Co7Ni5 (Pmm2, no. 25) by MACE-MPA-0 (machine-learned potential) (remark: without LO-TO splitting) → highest zone-center phonon 260 cm⁻¹
CoFeMnPd (I-4m2, no. 119) by SevenNet-l3i5 (machine-learned potential) (remark: not the ground state; without LO-TO splitting) → highest zone-center phonon 259 cm⁻¹